{"compound": "the reaction CCHCHCHC* → CHCHCHC* + C* on Pt(111)", "method": "optB88-vdW//rev-vdW-DF2", "remark": "the same calculation in rev-vdW-DF2 missed its lab check; the barrier may be too low, as DFT didn't follow the whole path", "transition-state energy relative to the adsorbed reactant [eV]": 1.75}
{"compound": "aqueous cleavage of the Si-N bond of Si(OSi(OH)3)(OH)2-NHSiH3 (a cluster model of nitride with silica on it) by F⁻ with NH4⁺", "system": "explicit solvation by 3 extra waters, 1 molar etchant in preassociated form, associative channel", "method": "ωB97M-V/SMD//B3LYP-D4", "remark": "this method missed its lab check; ωB97M-V's Si-N barriers are far below those from measured etch rates", "maximum Gibbs energy rise from the reactants or any minimum to a later transition state at 25 °C [kJ mol⁻¹]": 38.1, "log10 of the per-bond transition state theory rate in s⁻¹ at 25 °C with 1 M preformed etchant complex": 6.1}
{"compound": "non-crystalline Ga-Zn oxide of metal composition Ga:Zn = 1:2", "system": "Zn atom (bonded to 3 O; to 4 O without the defect; 3.34 Å from the defect) at an O vacancy holding one H (charge +1; as H on metal; the missing O was bonded to 1 Ga and 3 Zn; nearest metals Zn at 1.7 Å, Zn at 2.3 Å, Zn at 2.5 Å, Zn at 2.6 Å and Ga at 3.3 Å)", "method": "HSE06 on r²SCAN geometries", "remark": "such values missed their lab check; a learned potential made the glass; includes a lasting rearrangement of the glass", "electric quadrupole interaction constant C_Q(⁶⁷Zn) [MHz]": 57.2}
{"compound": "Mo3Si (trimolybdenum silicide)", "space_group": "Pm-3n", "system": "Ar interstitial (Ar_i), Ar dissolved from Ar gas into its most stable position, adjacent to 3 Mo and 2 Si", "method": "RPBE on rescaled r²SCAN geometries", "remark": "not checked against measurements; the small cell strains the interstitial, raising its energy", "E_sol (no ZPE) [eV]": 13.55, "zero-point-corrected dissolution energy (zero-point term from r²SCAN) [eV]": 13.61}
{"compound": "β-Si3N4(0001) with 6.0 NH2 and 6.0 NH per nm²", "system": "reaction N-Zr(NH2)(NMe2)2* + NH3 → N-Zr(NH2)2(NMe2)* + HNMe2 (co-reactant's ligand exchange; following N-H* + Zr(NMe2)4 → N-Zr(NMe2)3* + HNMe2 and then N-Zr(NMe2)3* + NH3 → N-Zr(NH2)(NMe2)2* + HNMe2; the grafted Zr is bonded to one NH and one NH2 of the surface), 1.50 nm² cell", "method": "rev-vdW-DF2//r²SCAN+rVV10", "remark": "not checked against measurements", "energy of reaction ΔE_r (reactants and products both separated) [eV]": 0.38, "ΔE_rxn (separated reactants → separated products, best site found) [eV]": 0.23, "ΔE (separated reactants → adsorbed products, before desorption) [eV]": -0.39, "volatile by-product desorption energy [eV]": 0.76}
{"compound": "gas-phase oxidative addition of N2H4 to MoI4 to form Mo(NH2)2I4", "method": "ωB97X-D3(BJ)", "Hirshfeld atomic charge q(Mo) in the product [e]": 0.57}
{"compound": "unpassivated W(110) surface", "system": "reaction NMe2* + H* → HNMe2 (ligand's removal by adsorbed hydrogen; following HNMe2 → NMe2* + H*), slab model with a 1.13 nm² lateral cell", "method": "rev-vdW-DF2//r²SCAN+rVV10", "remark": "not checked against measurements; its electronic state is in doubt", "reaction energy with products still adsorbed [eV]": 0.76, "energy of desorption of the gaseous product [eV]": 1.40}
{"compound": "Pt2Si (diplatinum silicide)", "space_group": "I4/mmm", "system": "freestanding 2.96 nm thick membrane with (101) surface orientation, made, 27-atomic-layer slab, Pt-terminated on both sides, unrelaxed spacing of 0.82 Å to the subsurface Si layer", "method": "RPBE on rescaled r²SCAN geometries", "remark": "not checked against measurements", "energy per atom relative to the bulk crystal at 0 K [eV per atom]": 0.070, "excess energy normalized by the nominal surface area at 0 K [J m-2]": 1.05}
{"compound": "isolated Al adatom on Au(111) under 1.5% biaxial compressive strain", "method": "PBEsol", "remark": "the same calculation in r2SCAN+rVV10 missed its lab check on metal adatoms", "adsorption energy relative to the free atom (negative = bound) [eV]": -3.641}
{"compound": "amorphous In-Ga-Zn oxide (In:Ga:Zn = 2:3:1)", "system": "In atom (neighbours O at 2.11, 2.12, 2.12, 2.14, 2.25 and 2.29 Å; nearest metal Zn at 2.79 Å), defect-free, quenched sample 3", "method": "r²SCAN ΔSCF", "remark": "not checked against measurements; a learned potential made the glass", "ΔE_B(In 3d) with respect to the pristine-film In average [eV]": -0.14}
{"compound": "α-cristobalite SiO2(101) with a single-silanol density of 4.9 nm⁻²", "system": "band of the bend of OH bonded to Si (mixed with the Si-O stretch of OH bonded to Si; motion of the slab's own bonds; the higher in wavenumber of 2 such; 3 modes per cell) at the reacting site before the step O-SiMe3* + Si2Cl6 → O-Si(SiCl3)Cl2* + SiMe3Cl (earlier: SiMe3(NMe2) binds at O-H and loses NMe2 as HNMe2; SiCl3 = trichlorosilyl), computational cell 1.6 nm² in area", "method": "r²SCAN+rVV10", "remark": "such values missed their lab check in r2SCAN+rVV10", "lowest harmonic frequency in the band [cm-1]": 963, "harmonic vibrational frequency of the band's highest mode [cm-1]": 984}
{"compound": "Si(100)-(2×1), with one OH and one H on each dimer, and every OH on the same side of the row", "system": "O atom (in C4H12O4Ti; bonded to C and Ti; one of 2 alike) of reacted Ti(OMe)4 (turned into C4H13O5Ti (with OH from the slab, on Si)), coverage 0.85 per nm²", "method": "PBEsol ΔSCF on r²SCAN+rVV10 geometries", "remark": "not checked against measurements; the surface is metastable, as it has a lower form; other products may be lower", "core-level O 1s binding-energy shift (relative to O bonded to C and Ti in gaseous Ti(OMe)4) [eV]": -0.69}
{"compound": "perovskite BaTiO3 with 1 Zn substituting for Ti and 1 O vacancy per 8 formula units", "system": "lowest-energy configuration found, zero stress, space group Cm, pseudocubic axes with a ≤ b ≤ c", "method": "LDA", "remark": "not checked against measurements", "unit-cell edge length a [Å]": 3.939, "lattice parameter b [Å]": 3.939, "c lattice parameter [Å]": 3.976, "formula unit volume V_fu [Å³]": 61.68, "⟨B–X–B⟩ angle (B = octahedral cation, X = bridging anion) [deg]": 174.3}
{"compound": "CH3C(CH)OH(ads) → CH3C(CH)O(ads) + H(ads) on Al/Cu-terminated η2-CuAl(001) in the b < c < a axis setting", "method": "harmonic transition-state theory on RPBE//rev-vdW-DF2", "lg(k_fwd/s⁻¹) at 200 °C": 9.8, "lg(k_fwd/s⁻¹) at 300 °C": 10.4, "lg(k_fwd/s⁻¹) at 400 °C": 10.8, "log10 of the backward rate constant in site⁻¹ s⁻¹ at 300 °C and unit coverages": 0.5}
{"compound": "F⁻-induced Si-N bond rupture with NH4⁺ present in the Si(CH3)(NH2)2-NHSiH3 cluster model of SiCN in aqueous media", "system": "explicit solvation by 3 extra waters, 1 molar etchant in preassociated form, associative channel", "method": "r²SCAN-D4/SMD//B3LYP-D4", "remark": "this method missed its lab check; probably overstates the barrier, as another protonated group would leave first; ωB97M-V's Si-N barriers are far below those from measured etch rates", "maximum Gibbs energy rise from the reactants or any minimum to a later transition state at 25 °C [kJ mol⁻¹]": 55.0, "log10 of the per-bond transition state theory rate in s⁻¹ at 25 °C with 1 M preformed etchant complex": 3.2}
{"compound": "CF2 adsorbate on a bare diamond(100) slab, symmetric (2×1) dimer reconstruction", "system": "molecular adsorption, coverage 0.99 nm⁻²", "method": "r²SCAN+rVV10", "remark": "this method missed its lab check; a lower magnetic state wasn't used", "adsorption energy E_ads (negative = exothermic) [eV]": -3.75}
{"compound": "sphalerite zinc monoselenide", "system": "Zn-site Pb (Pb_Zn), ground-state configuration in each charge state", "method": "DD-r²SCAN", "remark": "not checked against measurements", "one third of the trace of the isotropic elastic dipole tensor, Tr(P)/3, in the 0 charge state (positive if the defect expands the lattice) [eV]": 11.0}
{"compound": "VN", "space_group": "P-6m2", "system": "Ir migration by the vacancy mechanism, on V's site, paired with a vacancy of V, rich limits set by the pure elements or spontaneous vacancies, ignoring other compounds", "method": "r2SCAN", "remark": "this method missed its lab check; diffusion in real samples may be far faster", "activation energy of diffusion with equilibrium vacancies, V-rich [eV]": 6.79, "activation energy of diffusion with equilibrium vacancies, N-rich [eV]": 4.08}
{"compound": "O-covered Ir(111) (0.25 ML, fcc sites, 2×2)", "system": "surface Ir atom (bonded to 9 Ir, and to C of the adsorbate; 1.2 Å below the adsorbate-free surface's top heavy atom) beside intact adsorbed CpH, surface coverage 0.98 nm⁻²", "method": "RPBE ΔSCF on r²SCAN+rVV10 geometries", "remark": "its lab check passed, but had no case like this; a bond of the surface opens", "binding energy of the Ir 4f7/2 photoemission line (zero at the Fermi level, calibrated using one measured line) [eV]": 60.60, "Ir 4f7/2 core-level shift with respect to the substrate line [eV]": -0.20}
{"compound": "wurtzite aluminium nitride", "space_group": "P63mc", "system": "Al-site Y adjacent to N-site O (Y_Al–O_N), charge 0, spin 1/2, about C1 symmetry, nucleus: Al with 4 N at 1.85 to 1.90 Å, 5.37 Å from the atom with the most spin", "method": "r²SCAN on HSE06 geometries", "remark": "this charge is never the stable one; the isotropic part lacks core polarization", "isotropic component of the aluminum-27 hyperfine interaction [MHz]": 15.3, "b(²⁷Al) = (A_∥ − A_iso)/2 [MHz]": 0.75}
{"compound": "MoHCp(CO)3 adsorbed on Mo(110) precovered with 11.4 O per nm²", "system": "1.75 nm² cell", "method": "rev-vdW-DF2", "remark": "a bond is so stretched that an adsorbate may be little more than its pieces; it may split as it lands; the layer has a lower arrangement that the search missed", "nearest-neighbour distance from adsorbate Mo to surface Mo [Å]": 2.84, "d_min(C–Mo), adsorbate C to surface Mo [Å]": 2.05, "d_min(O–Mo), adsorbate O to surface Mo [Å]": 2.13, "d_min(H–Mo), adsorbate H to surface Mo [Å]": 1.86, "longest Mo-C bond length in the adsorbate [Å]": 2.42, "r_max(C–C), adsorbate-internal bonds [Å]": 1.44}
{"compound": "TaN(001)/a-HfO2/TaN(001) (+4.8 O/nm²)", "system": "Ta atom (bonded to 2 O at 2.01 to 2.02 Å and 4 N at 2.11 to 2.38 Å; bonded to the added O; in the electrode's outer plane) at interstitial O (1.9 Å into the amorphous HfO2 from the electrode's outer plane) in a stack", "method": "LAK ΔSCF on r²SCAN geometries", "remark": "atoms' shifts narrowly missed their lab check; one small model of the interface; the stack has a lower, rebuilt form; includes a wider rearrangement of the stack", "XPS binding-energy shift of Ta 4f from the same atom's defect-free value [eV]": -0.08}
{"compound": "amorphous Ga2O3", "system": "15 non-hydroxyl O atoms (those within 4 Å of the defect) at interstitial H (charge -1; as a hydroxyl; nearest metals Ga at 2.4 Å, Ga at 2.6 Å, Ga at 2.6 Å, Ga at 2.7 Å and Ga at 2.8 Å)", "method": "r2SCAN", "remark": "not checked against measurements; a learned potential made the glass; metals trap two of the electrons; includes a lasting rearrangement of the glass; without the cell's charged background, about 0.2 eV higher per unit of positive charge", "average initial-state O 1s core-level binding energy shift relative to the same atoms in the defect-free structure [eV]": -0.01}
{"compound": "amorphous In-Ga-Zn-O (In:Ga:Zn = 3:1:1)", "system": "O atom (of a hydroxyl; neighbours Ga at 1.93 Å (which has 4 O), Zn at 2.08 Å (5 O), In at 2.22 Å (6 O); H at 1.015 Å; 1.01 Å from the defect) at interstitial H (charge -1; as a hydroxyl; nearest metals Ga at 2.4 Å, Zn at 2.5 Å, In at 2.6 Å, In at 2.8 Å and In at 2.9 Å)", "method": "r2SCAN", "remark": "such values missed their lab check; a learned potential made the glass; it may ionize in a larger cell; metals trap two of the electrons, and in HSE06 such forms are almost never as stable as charge +1; includes a lasting rearrangement of the glass", "C_Q(¹⁷O) [MHz]": -3.45, "asymmetry parameter η of the electric field gradient tensor": 0.52}